Relaxed structures from a DFT study of these cases:
- a 2-atom Nb cluster on Ag(111)
- a single Nb adatom on Ag(111)
- a 3-atom Nb cluster on Ag(111)
- a 4-atom Nb cluster on Ag(111)
- a 5-atom Nb cluster on Ag(111)
- a 6-atom Nb cluster on Ag(111)

They can include metastable forms and reference structures, such as a clean host or a free molecule. Learned potentials proposed many of the starting structures, and made any amorphous part.

A slab (Ag64Nb4, net moment 0.9 μB), relaxed in r2SCAN+rVV10 with the first 32 atoms held:
68
Lattice="11.5315 0 0 5.7657 9.9866 0 0 0 25.6" pbc="T T F"
Ag 1.441 0.832 2
Ag 4.324 0.832 2
Ag 7.207 0.832 2
Ag 10.09 0.832 2
Ag 2.883 3.329 2
Ag 5.766 3.329 2
Ag 8.649 3.329 2
Ag 11.532 3.329 2
Ag 4.324 5.826 2
Ag 7.207 5.826 2
Ag 10.09 5.826 2
Ag 12.973 5.826 2
Ag 5.766 8.322 2
Ag 8.649 8.322 2
Ag 11.532 8.322 2
Ag 14.414 8.322 2
Ag 2.883 1.664 4.354
Ag 5.766 1.664 4.354
Ag 8.649 1.664 4.354
Ag 11.532 1.664 4.354
Ag 4.324 4.161 4.354
Ag 7.207 4.161 4.354
Ag 10.09 4.161 4.354
Ag 12.973 4.161 4.354
Ag 5.766 6.658 4.354
Ag 8.649 6.658 4.354
Ag 11.532 6.658 4.354
Ag 14.414 6.658 4.354
Ag 7.207 9.154 4.354
Ag 10.09 9.154 4.354
Ag 12.973 9.154 4.354
Ag 15.856 9.154 4.354
Ag 8.69 9.963 6.633
Ag 5.781 0.002 6.677
Ag 8.658 0.013 6.697
Ag 1.444 2.501 6.662
Ag 4.314 2.512 6.677
Ag 7.202 2.501 6.704
Ag 10.102 2.49 6.706
Ag 5.757 4.997 6.683
Ag 8.643 4.996 6.702
Ag 11.525 4.982 6.695
Ag 14.401 5.002 6.677
Ag 7.188 7.491 6.675
Ag 10.096 7.477 6.678
Ag 12.959 7.5 6.687
Ag 15.841 7.497 6.676
Ag 5.763 9.984 6.663
Ag 1.54 0.776 8.861
Ag 7.238 0.841 9.049
Ag 4.42 0.914 8.983
Ag 8.664 3.32 9.044
Ag 2.856 3.391 9.049
Ag 4.295 5.842 9.022
Ag 7.171 5.811 9.045
Ag 10.097 5.8 9.049
Ag 12.947 5.862 9.026
Ag 8.619 8.198 8.982
Ag 5.701 8.312 9.045
Ag 14.374 8.329 9.028
Ag 10.111 0.814 9.089
Ag 11.555 3.328 9.079
Ag 5.758 3.365 9.052
Ag 11.487 8.349 9.079
Nb 11.918 1.465 11.278
Nb 9.556 9.452 11.285
Nb 2.782 1.613 11.396
Nb 7.19 9.288 11.393

A slab (Ag64Nb4), relaxed in r2SCAN+rVV10 with the first 32 atoms held:
68
Lattice="11.5315 0 0 5.7657 9.9866 0 0 0 25.6" pbc="T T F"
Ag 1.441 0.832 2
Ag 4.324 0.832 2
Ag 7.207 0.832 2
Ag 10.09 0.832 2
Ag 2.883 3.329 2
Ag 5.766 3.329 2
Ag 8.649 3.329 2
Ag 11.532 3.329 2
Ag 4.324 5.826 2
Ag 7.207 5.826 2
Ag 10.09 5.826 2
Ag 12.973 5.826 2
Ag 5.766 8.322 2
Ag 8.649 8.322 2
Ag 11.532 8.322 2
Ag 14.414 8.322 2
Ag 2.883 1.664 4.354
Ag 5.766 1.664 4.354
Ag 8.649 1.664 4.354
Ag 11.532 1.664 4.354
Ag 4.324 4.161 4.354
Ag 7.207 4.161 4.354
Ag 10.09 4.161 4.354
Ag 12.973 4.161 4.354
Ag 5.766 6.658 4.354
Ag 8.649 6.658 4.354
Ag 11.532 6.658 4.354
Ag 14.414 6.658 4.354
Ag 7.207 9.154 4.354
Ag 10.09 9.154 4.354
Ag 12.973 9.154 4.354
Ag 15.856 9.154 4.354
Ag 1.481 2.489 6.65
Ag 7.182 2.49 6.638
Ag 10.109 2.478 6.638
Ag 8.655 5.018 6.638
Ag 7.193 7.528 6.65
Ag 11.505 9.955 6.65
Ag 2.883 0 6.695
Ag 8.679 0.001 6.687
Ag 11.517 0.024 6.72
Ag 4.352 2.496 6.719
Ag 5.752 4.966 6.687
Ag 11.514 5.019 6.687
Ag 14.408 4.995 6.694
Ag 4.326 7.483 6.695
Ag 10.076 7.465 6.72
Ag 12.977 7.495 6.695
Ag 8.648 3.328 8.813
Ag 7.151 0.751 8.903
Ag 11.629 3.321 8.904
Ag 7.165 5.913 8.903
Ag 1.445 0.841 9.048
Ag 4.33 0.824 9.048
Ag 2.937 3.327 9.04
Ag 4.33 5.822 9.046
Ag 12.968 5.822 9.046
Ag 8.639 8.321 9.048
Ag 11.503 8.276 9.04
Ag 14.414 8.328 9.046
Ag 5.739 8.369 9.04
Ag 10.059 0.888 9.257
Ag 5.83 3.327 9.256
Ag 10.056 5.769 9.256
Nb 7.914 2.032 11.286
Nb 10.137 3.34 11.286
Nb 7.893 4.612 11.286
Nb 8.647 3.329 13.32

A slab (Ag64Nb4), relaxed in RPBE with the first 32 atoms held:
68
Lattice="11.9102 0 0 5.9551 10.3145 0 0 0 26.4407" pbc="T T F"
Ag 1.488 0.859 2.066
Ag 4.466 0.859 2.066
Ag 7.444 0.859 2.066
Ag 10.421 0.859 2.066
Ag 2.978 3.438 2.066
Ag 5.955 3.438 2.066
Ag 8.933 3.438 2.066
Ag 11.911 3.438 2.066
Ag 4.466 6.017 2.066
Ag 7.444 6.017 2.066
Ag 10.421 6.017 2.066
Ag 13.399 6.017 2.066
Ag 5.955 8.595 2.066
Ag 8.933 8.595 2.066
Ag 11.911 8.595 2.066
Ag 14.887 8.595 2.066
Ag 2.978 1.719 4.497
Ag 5.955 1.719 4.497
Ag 8.933 1.719 4.497
Ag 11.911 1.719 4.497
Ag 4.466 4.298 4.497
Ag 7.444 4.298 4.497
Ag 10.421 4.298 4.497
Ag 13.399 4.298 4.497
Ag 5.955 6.877 4.497
Ag 8.933 6.877 4.497
Ag 11.911 6.877 4.497
Ag 14.887 6.877 4.497
Ag 7.444 9.455 4.497
Ag 10.421 9.455 4.497
Ag 13.399 9.455 4.497
Ag 16.377 9.455 4.497
Ag 5.964 0.005 6.896
Ag 8.949 0.016 6.909
Ag 1.492 2.577 6.876
Ag 4.454 2.589 6.891
Ag 7.438 2.583 6.909
Ag 10.437 2.569 6.918
Ag 11.904 5.137 6.907
Ag 5.945 5.163 6.883
Ag 8.926 5.159 6.908
Ag 14.872 5.162 6.887
Ag 7.428 7.74 6.89
Ag 10.421 7.726 6.896
Ag 13.376 7.75 6.896
Ag 16.365 7.746 6.887
Ag 5.958 10.312 6.877
Ag 8.975 10.29 6.855
Ag 1.586 0.805 9.154
Ag 7.479 0.869 9.32
Ag 4.564 0.963 9.305
Ag 8.952 3.427 9.318
Ag 5.947 3.483 9.319
Ag 4.434 6.035 9.296
Ag 7.401 5.998 9.318
Ag 10.429 5.985 9.32
Ag 13.37 6.057 9.3
Ag 8.888 8.459 9.305
Ag 5.889 8.585 9.349
Ag 14.84 8.601 9.301
Ag 10.452 0.839 9.398
Ag 11.94 3.429 9.39
Ag 2.95 3.5 9.351
Ag 11.842 8.635 9.383
Nb 12.33 1.495 11.606
Nb 9.82 9.798 11.612
Nb 2.832 1.649 11.753
Nb 7.426 9.634 11.754

A slab (Ag64Nb4), relaxed in PBEsol with the first 32 atoms held:
68
Lattice="11.467 0 0 5.7335 9.9307 0 0 0 25.4569" pbc="T T F"
Ag 1.433 0.827 1.989
Ag 4.3 0.827 1.989
Ag 7.167 0.827 1.989
Ag 10.034 0.827 1.989
Ag 2.867 3.31 1.989
Ag 5.734 3.31 1.989
Ag 8.601 3.31 1.989
Ag 11.467 3.31 1.989
Ag 4.3 5.793 1.989
Ag 7.167 5.793 1.989
Ag 10.034 5.793 1.989
Ag 12.901 5.793 1.989
Ag 5.734 8.275 1.989
Ag 8.601 8.275 1.989
Ag 11.467 8.275 1.989
Ag 14.333 8.275 1.989
Ag 2.867 1.655 4.33
Ag 5.734 1.655 4.33
Ag 8.601 1.655 4.33
Ag 11.467 1.655 4.33
Ag 4.3 4.138 4.33
Ag 7.167 4.138 4.33
Ag 10.034 4.138 4.33
Ag 12.901 4.138 4.33
Ag 5.734 6.621 4.33
Ag 8.601 6.621 4.33
Ag 11.467 6.621 4.33
Ag 14.333 6.621 4.33
Ag 7.167 9.103 4.33
Ag 10.034 9.103 4.33
Ag 12.9 9.103 4.33
Ag 15.767 9.103 4.33
Ag 5.749 0.002 6.638
Ag 4.288 2.5 6.635
Ag 12.901 2.486 6.624
Ag 5.723 4.971 6.64
Ag 14.319 4.975 6.636
Ag 7.146 7.449 6.634
Ag 10.039 7.435 6.639
Ag 12.884 7.458 6.646
Ag 15.751 7.455 6.636
Ag 5.731 9.928 6.624
Ag 8.642 9.906 6.598
Ag 8.609 0.012 6.655
Ag 7.16 2.487 6.661
Ag 10.043 2.477 6.664
Ag 8.593 4.969 6.661
Ag 11.46 4.953 6.653
Ag 1.531 0.772 8.81
Ag 4.397 0.918 8.931
Ag 8.566 8.146 8.931
Ag 7.197 0.836 8.986
Ag 10.05 0.807 9.03
Ag 8.614 3.302 8.982
Ag 11.489 3.312 9.023
Ag 2.836 3.373 8.993
Ag 5.726 3.35 8.983
Ag 4.269 5.81 8.96
Ag 7.128 5.777 8.983
Ag 10.039 5.765 8.986
Ag 12.873 5.829 8.964
Ag 5.665 8.268 8.991
Ag 11.419 8.303 9.022
Ag 14.29 8.281 8.964
Nb 11.829 1.462 11.169
Nb 9.508 9.402 11.176
Nb 2.749 1.611 11.312
Nb 7.14 9.242 11.312

A slab (Ag64Nb4), relaxed in RPBE with the first 32 atoms held:
68
Lattice="11.9102 0 0 5.9551 10.3145 0 0 0 26.4407" pbc="T T F"
Ag 1.488 0.859 2.066
Ag 4.466 0.859 2.066
Ag 7.444 0.859 2.066
Ag 10.421 0.859 2.066
Ag 2.978 3.438 2.066
Ag 5.955 3.438 2.066
Ag 8.933 3.438 2.066
Ag 11.911 3.438 2.066
Ag 4.466 6.017 2.066
Ag 7.444 6.017 2.066
Ag 10.421 6.017 2.066
Ag 13.399 6.017 2.066
Ag 5.955 8.595 2.066
Ag 8.933 8.595 2.066
Ag 11.911 8.595 2.066
Ag 14.887 8.595 2.066
Ag 2.978 1.719 4.497
Ag 5.955 1.719 4.497
Ag 8.933 1.719 4.497
Ag 11.911 1.719 4.497
Ag 4.466 4.298 4.497
Ag 7.444 4.298 4.497
Ag 10.421 4.298 4.497
Ag 13.399 4.298 4.497
Ag 5.955 6.877 4.497
Ag 8.933 6.877 4.497
Ag 11.911 6.877 4.497
Ag 14.887 6.877 4.497
Ag 7.444 9.455 4.497
Ag 10.421 9.455 4.497
Ag 13.399 9.455 4.497
Ag 16.377 9.455 4.497
Ag 7.422 2.572 6.849
Ag 10.438 2.563 6.849
Ag 8.938 5.179 6.849
Ag 2.978 0 6.903
Ag 8.963 0.005 6.901
Ag 11.893 0.027 6.929
Ag 1.524 2.574 6.865
Ag 4.499 2.58 6.928
Ag 5.945 5.129 6.9
Ag 11.891 5.18 6.9
Ag 14.883 5.159 6.901
Ag 4.468 7.731 6.901
Ag 10.407 7.707 6.929
Ag 13.403 7.739 6.902
Ag 7.43 7.768 6.865
Ag 11.889 10.286 6.865
Ag 8.933 3.438 9.104
Ag 7.392 0.786 9.203
Ag 12 3.43 9.204
Ag 7.407 6.098 9.204
Ag 1.491 0.87 9.327
Ag 4.474 0.853 9.327
Ag 3.034 3.437 9.316
Ag 4.475 6.013 9.324
Ag 13.392 6.011 9.324
Ag 11.881 8.547 9.316
Ag 5.928 8.644 9.316
Ag 8.923 8.592 9.327
Ag 14.887 8.605 9.324
Ag 10.382 0.931 9.607
Ag 6.037 3.437 9.606
Ag 10.379 5.947 9.606
Nb 8.195 2.142 11.653
Nb 10.424 3.449 11.653
Nb 8.178 4.725 11.653
Nb 8.932 3.439 13.722

A slab (Ag64Nb4), relaxed in PBEsol with the first 32 atoms held:
68
Lattice="11.467 0 0 5.7335 9.9307 0 0 0 25.4569" pbc="T T F"
Ag 1.433 0.827 1.989
Ag 4.3 0.827 1.989
Ag 7.167 0.827 1.989
Ag 10.034 0.827 1.989
Ag 2.867 3.31 1.989
Ag 5.734 3.31 1.989
Ag 8.601 3.31 1.989
Ag 11.467 3.31 1.989
Ag 4.3 5.793 1.989
Ag 7.167 5.793 1.989
Ag 10.034 5.793 1.989
Ag 12.901 5.793 1.989
Ag 5.734 8.275 1.989
Ag 8.601 8.275 1.989
Ag 11.467 8.275 1.989
Ag 14.333 8.275 1.989
Ag 2.867 1.655 4.33
Ag 5.734 1.655 4.33
Ag 8.601 1.655 4.33
Ag 11.467 1.655 4.33
Ag 4.3 4.138 4.33
Ag 7.167 4.138 4.33
Ag 10.034 4.138 4.33
Ag 12.901 4.138 4.33
Ag 5.734 6.621 4.33
Ag 8.601 6.621 4.33
Ag 11.467 6.621 4.33
Ag 14.333 6.621 4.33
Ag 7.167 9.103 4.33
Ag 10.034 9.103 4.33
Ag 12.9 9.103 4.33
Ag 15.767 9.103 4.33
Ag 8.63 0.003 6.648
Ag 1.473 2.477 6.611
Ag 7.143 2.475 6.601
Ag 10.053 2.465 6.601
Ag 5.722 4.938 6.648
Ag 8.606 4.99 6.601
Ag 11.45 4.989 6.648
Ag 7.152 7.485 6.611
Ag 11.442 9.899 6.611
Ag 2.867 0 6.651
Ag 11.453 0.025 6.675
Ag 4.33 2.483 6.675
Ag 14.327 4.967 6.651
Ag 4.302 7.442 6.651
Ag 10.019 7.422 6.676
Ag 12.905 7.453 6.652
Ag 8.601 3.31 8.762
Ag 7.109 0.745 8.852
Ag 11.568 3.302 8.852
Ag 7.124 5.884 8.853
Ag 1.439 0.835 8.981
Ag 4.305 0.819 8.981
Ag 2.923 3.309 8.973
Ag 4.305 5.791 8.98
Ag 12.897 5.79 8.98
Ag 11.439 8.228 8.973
Ag 5.707 8.324 8.973
Ag 8.591 8.276 8.981
Ag 14.334 8.28 8.98
Ag 10.002 0.885 9.198
Ag 5.8 3.308 9.198
Ag 9.999 5.736 9.198
Nb 7.871 2.018 11.2
Nb 10.085 3.324 11.2
Nb 7.846 4.588 11.2
Nb 8.601 3.31 13.227

A slab (Ag64Nb5), relaxed in r2SCAN+rVV10 with the first 32 atoms held:
69
Lattice="11.5315 0 0 5.7657 9.9866 0 0 0 25.6" pbc="T T F"
Ag 1.441 0.832 2
Ag 4.324 0.832 2
Ag 7.207 0.832 2
Ag 10.09 0.832 2
Ag 2.883 3.329 2
Ag 5.766 3.329 2
Ag 8.649 3.329 2
Ag 11.532 3.329 2
Ag 4.324 5.826 2
Ag 7.207 5.826 2
Ag 10.09 5.826 2
Ag 12.973 5.826 2
Ag 5.766 8.322 2
Ag 8.649 8.322 2
Ag 11.532 8.322 2
Ag 14.414 8.322 2
Ag 2.883 1.664 4.354
Ag 5.766 1.664 4.354
Ag 8.649 1.664 4.354
Ag 11.532 1.664 4.354
Ag 4.324 4.161 4.354
Ag 7.207 4.161 4.354
Ag 10.09 4.161 4.354
Ag 12.973 4.161 4.354
Ag 5.766 6.658 4.354
Ag 8.649 6.658 4.354
Ag 11.532 6.658 4.354
Ag 14.414 6.658 4.354
Ag 7.207 9.154 4.354
Ag 10.09 9.154 4.354
Ag 12.973 9.154 4.354
Ag 15.856 9.154 4.354
Ag 12.973 2.515 6.649
Ag 4.319 2.49 6.69
Ag 7.207 2.489 6.72
Ag 10.094 2.49 6.69
Ag 5.762 4.971 6.705
Ag 8.651 4.97 6.705
Ag 11.528 5.015 6.666
Ag 14.416 5.015 6.665
Ag 4.337 7.496 6.696
Ag 7.207 7.468 6.683
Ag 10.076 7.496 6.696
Ag 12.973 7.49 6.697
Ag 5.777 9.98 6.669
Ag 8.636 9.979 6.668
Ag 11.547 9.975 6.661
Ag 14.398 9.976 6.662
Ag 4.375 0.73 8.95
Ag 10.037 0.731 8.952
Ag 1.442 0.918 8.969
Ag 2.87 3.441 8.988
Ag 11.543 3.441 8.988
Ag 4.351 5.841 9.044
Ag 7.206 5.772 9.034
Ag 10.062 5.84 9.044
Ag 7.205 0.821 9.094
Ag 5.742 3.291 9.103
Ag 8.668 3.29 9.105
Ag 12.972 5.862 9.058
Ag 5.8 8.294 9.069
Ag 8.614 8.293 9.068
Ag 11.525 8.295 9.054
Ag 14.419 8.295 9.054
Nb 3.842 2.125 11.247
Nb 10.574 2.127 11.249
Nb 0.145 0.149 11.413
Nb 2.735 0.149 11.413
Nb 12.972 2.614 11.501

A slab (Ag64Nb5), relaxed in r2SCAN+rVV10 with the first 32 atoms held:
69
Lattice="11.5315 0 0 5.7657 9.9866 0 0 0 25.6" pbc="T T F"
Ag 1.441 0.832 2
Ag 4.324 0.832 2
Ag 7.207 0.832 2
Ag 10.09 0.832 2
Ag 2.883 3.329 2
Ag 5.766 3.329 2
Ag 8.649 3.329 2
Ag 11.532 3.329 2
Ag 4.324 5.826 2
Ag 7.207 5.826 2
Ag 10.09 5.826 2
Ag 12.973 5.826 2
Ag 5.766 8.322 2
Ag 8.649 8.322 2
Ag 11.532 8.322 2
Ag 14.414 8.322 2
Ag 2.883 1.664 4.354
Ag 5.766 1.664 4.354
Ag 8.649 1.664 4.354
Ag 11.532 1.664 4.354
Ag 4.324 4.161 4.354
Ag 7.207 4.161 4.354
Ag 10.09 4.161 4.354
Ag 12.973 4.161 4.354
Ag 5.766 6.658 4.354
Ag 8.649 6.658 4.354
Ag 11.532 6.658 4.354
Ag 14.414 6.658 4.354
Ag 7.207 9.154 4.354
Ag 10.09 9.154 4.354
Ag 12.973 9.154 4.354
Ag 15.856 9.154 4.354
Ag 2.894 0.006 6.645
Ag 11.541 0.019 6.664
Ag 4.321 2.496 6.696
Ag 7.218 2.502 6.723
Ag 10.089 2.506 6.683
Ag 12.974 2.518 6.675
Ag 5.748 4.989 6.659
Ag 8.656 4.987 6.683
Ag 11.526 4.99 6.704
Ag 14.416 5.007 6.687
Ag 4.347 7.503 6.694
Ag 7.229 7.488 6.664
Ag 10.109 7.48 6.675
Ag 12.986 7.485 6.687
Ag 11.529 9.983 6.696
Ag 14.401 9.973 6.659
Ag 9.986 0.835 8.95
Ag 1.552 0.89 8.974
Ag 2.887 3.37 9.046
Ag 7.157 5.734 8.95
Ag 12.942 5.808 9.031
Ag 11.57 8.305 9.046
Ag 5.861 8.377 8.972
Ag 8.754 8.389 8.974
Ag 7.195 0.814 9.055
Ag 4.362 0.854 9.056
Ag 5.744 3.327 9.054
Ag 8.654 3.332 9.105
Ag 11.517 3.301 9.087
Ag 4.298 5.846 9.065
Ag 10.058 5.827 9.087
Ag 14.419 8.288 9.065
Nb 11.481 1.078 11.239
Nb 8.115 6.908 11.239
Nb 5.848 6.87 11.404
Nb 16.082 9.119 11.405
Nb 7.335 9.227 11.5

A slab (Ag64Nb5), relaxed in r2SCAN+rVV10 with the first 32 atoms held:
69
Lattice="11.5315 0 0 5.7657 9.9866 0 0 0 25.6" pbc="T T F"
Ag 1.441 0.832 2
Ag 4.324 0.832 2
Ag 7.207 0.832 2
Ag 10.09 0.832 2
Ag 2.883 3.329 2
Ag 5.766 3.329 2
Ag 8.649 3.329 2
Ag 11.532 3.329 2
Ag 4.324 5.826 2
Ag 7.207 5.826 2
Ag 10.09 5.826 2
Ag 12.973 5.826 2
Ag 5.766 8.322 2
Ag 8.649 8.322 2
Ag 11.532 8.322 2
Ag 14.414 8.322 2
Ag 2.883 1.664 4.354
Ag 5.766 1.664 4.354
Ag 8.649 1.664 4.354
Ag 11.532 1.664 4.354
Ag 4.324 4.161 4.354
Ag 7.207 4.161 4.354
Ag 10.09 4.161 4.354
Ag 12.973 4.161 4.354
Ag 5.766 6.658 4.354
Ag 8.649 6.658 4.354
Ag 11.532 6.658 4.354
Ag 14.414 6.658 4.354
Ag 7.207 9.154 4.354
Ag 10.09 9.154 4.354
Ag 12.973 9.154 4.354
Ag 15.856 9.154 4.354
Ag 8.662 9.965 6.647
Ag 11.519 9.965 6.647
Ag 4.324 2.497 6.691
Ag 7.203 2.509 6.66
Ag 10.09 2.514 6.677
Ag 12.977 2.509 6.661
Ag 2.886 5.001 6.702
Ag 5.762 5.001 6.702
Ag 8.646 4.996 6.687
Ag 11.534 4.996 6.688
Ag 7.195 7.495 6.694
Ag 10.091 7.462 6.696
Ag 12.986 7.495 6.695
Ag 15.856 7.506 6.71
Ag 5.765 9.985 6.659
Ag 14.415 9.985 6.659
Ag 1.519 0.815 8.924
Ag 7.13 0.815 8.923
Ag 10.092 0.855 8.943
Ag 4.324 0.823 9.016
Ag 2.9 3.338 9.044
Ag 5.749 3.338 9.043
Ag 8.578 3.345 9.036
Ag 11.602 3.347 9.037
Ag 7.198 5.842 9.046
Ag 12.983 5.843 9.046
Ag 8.666 8.299 9.032
Ag 11.515 8.3 9.032
Ag 10.09 5.773 9.09
Ag 4.325 5.876 9.06
Ag 5.802 8.357 9.103
Ag 14.38 8.358 9.106
Nb 8.593 1.187 11.331
Nb 11.588 1.197 11.331
Nb 10.085 3.215 11.441
Nb 15.862 9.163 11.461
Nb 10.091 1.215 13.346

A slab (Ag64Nb5), relaxed in RPBE with the first 32 atoms held:
69
Lattice="11.9102 0 0 5.9551 10.3145 0 0 0 26.4407" pbc="T T F"
Ag 1.488 0.859 2.066
Ag 4.466 0.859 2.066
Ag 7.444 0.859 2.066
Ag 10.421 0.859 2.066
Ag 2.978 3.438 2.066
Ag 5.955 3.438 2.066
Ag 8.933 3.438 2.066
Ag 11.911 3.438 2.066
Ag 4.466 6.017 2.066
Ag 7.444 6.017 2.066
Ag 10.421 6.017 2.066
Ag 13.399 6.017 2.066
Ag 5.955 8.595 2.066
Ag 8.933 8.595 2.066
Ag 11.911 8.595 2.066
Ag 14.887 8.595 2.066
Ag 2.978 1.719 4.497
Ag 5.955 1.719 4.497
Ag 8.933 1.719 4.497
Ag 11.911 1.719 4.497
Ag 4.466 4.298 4.497
Ag 7.444 4.298 4.497
Ag 10.421 4.298 4.497
Ag 13.399 4.298 4.497
Ag 5.955 6.877 4.497
Ag 8.933 6.877 4.497
Ag 11.911 6.877 4.497
Ag 14.887 6.877 4.497
Ag 7.444 9.455 4.497
Ag 10.421 9.455 4.497
Ag 13.399 9.455 4.497
Ag 16.377 9.455 4.497
Ag 2.982 0.002 6.862
Ag 11.917 0.017 6.885
Ag 4.457 2.577 6.9
Ag 7.45 2.582 6.929
Ag 10.415 2.579 6.901
Ag 13.394 2.593 6.89
Ag 11.892 5.147 6.922
Ag 5.936 5.155 6.875
Ag 8.93 5.151 6.901
Ag 14.89 5.174 6.899
Ag 7.462 7.732 6.885
Ag 10.432 7.724 6.891
Ag 13.415 7.729 6.899
Ag 4.491 7.75 6.911
Ag 11.905 10.307 6.9
Ag 14.877 10.299 6.875
Ag 7.427 0.837 9.332
Ag 1.612 0.917 9.284
Ag 4.51 0.884 9.329
Ag 10.301 0.855 9.264
Ag 5.927 3.434 9.332
Ag 2.978 3.483 9.317
Ag 7.38 5.914 9.265
Ag 13.356 5.992 9.308
Ag 11.95 8.573 9.317
Ag 6.054 8.652 9.268
Ag 9.044 8.673 9.285
Ag 8.932 3.438 9.383
Ag 11.887 3.386 9.393
Ag 4.44 6.039 9.372
Ag 10.365 6.023 9.393
Ag 14.895 8.56 9.373
Nb 11.862 1.059 11.577
Nb 8.336 7.165 11.578
Nb 6.047 7.137 11.754
Nb 16.649 9.405 11.754
Nb 7.535 9.508 11.837

A slab (Ag64Nb5), relaxed in PBEsol with the first 32 atoms held:
69
Lattice="11.467 0 0 5.7335 9.9307 0 0 0 25.4569" pbc="T T F"
Ag 1.433 0.827 1.989
Ag 4.3 0.827 1.989
Ag 7.167 0.827 1.989
Ag 10.034 0.827 1.989
Ag 2.867 3.31 1.989
Ag 5.734 3.31 1.989
Ag 8.601 3.31 1.989
Ag 11.467 3.31 1.989
Ag 4.3 5.793 1.989
Ag 7.167 5.793 1.989
Ag 10.034 5.793 1.989
Ag 12.901 5.793 1.989
Ag 5.734 8.275 1.989
Ag 8.601 8.275 1.989
Ag 11.467 8.275 1.989
Ag 14.333 8.275 1.989
Ag 2.867 1.655 4.33
Ag 5.734 1.655 4.33
Ag 8.601 1.655 4.33
Ag 11.467 1.655 4.33
Ag 4.3 4.138 4.33
Ag 7.167 4.138 4.33
Ag 10.034 4.138 4.33
Ag 12.901 4.138 4.33
Ag 5.734 6.621 4.33
Ag 8.601 6.621 4.33
Ag 11.467 6.621 4.33
Ag 14.333 6.621 4.33
Ag 7.167 9.103 4.33
Ag 10.034 9.103 4.33
Ag 12.9 9.103 4.33
Ag 15.767 9.103 4.33
Ag 2.875 0.005 6.607
Ag 11.473 0.019 6.626
Ag 10.031 2.49 6.646
Ag 12.899 2.504 6.635
Ag 5.713 4.96 6.624
Ag 8.606 4.959 6.646
Ag 7.187 7.443 6.626
Ag 10.052 7.435 6.635
Ag 14.319 9.916 6.624
Ag 4.294 2.48 6.655
Ag 7.175 2.487 6.68
Ag 11.459 4.96 6.666
Ag 14.334 4.978 6.65
Ag 12.911 7.442 6.651
Ag 4.32 7.459 6.656
Ag 11.462 9.926 6.656
Ag 9.93 0.831 8.905
Ag 1.537 0.888 8.916
Ag 7.118 5.701 8.905
Ag 5.826 8.329 8.917
Ag 8.705 8.335 8.916
Ag 4.334 0.847 8.997
Ag 7.152 0.809 8.993
Ag 2.869 3.35 8.987
Ag 5.71 3.306 8.992
Ag 8.602 3.311 9.041
Ag 11.453 3.284 9.034
Ag 4.271 5.812 9.014
Ag 10.004 5.793 9.034
Ag 12.869 5.774 8.972
Ag 14.336 8.241 9.015
Ag 11.503 8.258 8.987
Nb 11.427 1.088 11.16
Nb 8.089 6.869 11.161
Nb 5.813 6.839 11.319
Nb 15.996 9.062 11.32
Nb 7.295 9.177 11.397

A slab (Ag64Nb5), relaxed in RPBE with the first 32 atoms held:
69
Lattice="11.9102 0 0 5.9551 10.3145 0 0 0 26.4407" pbc="T T F"
Ag 1.488 0.859 2.066
Ag 4.466 0.859 2.066
Ag 7.444 0.859 2.066
Ag 10.421 0.859 2.066
Ag 2.978 3.438 2.066
Ag 5.955 3.438 2.066
Ag 8.933 3.438 2.066
Ag 11.911 3.438 2.066
Ag 4.466 6.017 2.066
Ag 7.444 6.017 2.066
Ag 10.421 6.017 2.066
Ag 13.399 6.017 2.066
Ag 5.955 8.595 2.066
Ag 8.933 8.595 2.066
Ag 11.911 8.595 2.066
Ag 14.887 8.595 2.066
Ag 2.978 1.719 4.497
Ag 5.955 1.719 4.497
Ag 8.933 1.719 4.497
Ag 11.911 1.719 4.497
Ag 4.466 4.298 4.497
Ag 7.444 4.298 4.497
Ag 10.421 4.298 4.497
Ag 13.399 4.298 4.497
Ag 5.955 6.877 4.497
Ag 8.933 6.877 4.497
Ag 11.911 6.877 4.497
Ag 14.887 6.877 4.497
Ag 7.444 9.455 4.497
Ag 10.421 9.455 4.497
Ag 13.399 9.455 4.497
Ag 16.377 9.455 4.497
Ag 4.466 2.58 6.894
Ag 7.446 2.593 6.878
Ag 10.422 2.592 6.896
Ag 13.397 2.593 6.878
Ag 5.951 5.166 6.907
Ag 8.932 5.151 6.905
Ag 11.911 5.151 6.905
Ag 14.892 5.166 6.907
Ag 7.424 7.744 6.91
Ag 10.422 7.702 6.903
Ag 13.419 7.744 6.91
Ag 16.376 7.758 6.927
Ag 8.94 10.295 6.858
Ag 11.903 10.295 6.858
Ag 14.89 10.313 6.872
Ag 17.863 10.313 6.872
Ag 1.563 0.843 9.219
Ag 7.37 0.843 9.219
Ag 10.422 0.865 9.237
Ag 4.466 0.85 9.287
Ag 2.992 3.444 9.316
Ag 5.941 3.444 9.316
Ag 7.434 6.032 9.321
Ag 13.409 6.032 9.321
Ag 4.466 6.071 9.339
Ag 8.949 8.573 9.307
Ag 11.894 8.573 9.307
Ag 8.869 3.445 9.369
Ag 11.974 3.445 9.369
Ag 10.421 5.956 9.381
Ag 5.988 8.639 9.433
Ag 14.855 8.639 9.434
Nb 8.927 1.224 11.685
Nb 11.916 1.226 11.685
Nb 10.42 3.258 11.836
Nb 16.377 9.512 11.841
Nb 10.421 1.242 13.745
